Within r2SCAN on r2SCAN+rVV10 geometries, a surface Cu atom (bonded to O, and to F of the adsorbate; 1.1 Å below the adsorbate-free surface's top heavy atom; one of 4 alike) beside reacted NF3 (split into NO (with O from the slab, with no bond to the surface) and 3 × F (on Cu)) on bare Cu2O(111) (coverage 0.81 per nm²) (remark: another termination may be more stable; the surface is metastable, as it has a lower form; includes a rearrangement of the slab; other products may be lower) is found to have a Q_Bader of Cu (ground state) of 0.55 e and a spread of the Cu 2p3/2 initial-state shifts across like atoms (highest minus lowest) of 0.48 eV.
Within r2SCAN on r2SCAN+rVV10 geometries, a surface Cu atom (bonded to 8 Cu, and to N of the adsorbate; 0.1 Å above the adsorbate-free surface's top heavy atom; one of 4 alike) beside adsorbed atomic N on bare Cu(100) slab (θ = 0.99 nm⁻²) is found to have a Q_Bader of Cu (ground state) of 0.23 e and a q_Bader(Cu) with the core hole (hole charge included) of 0.67 e.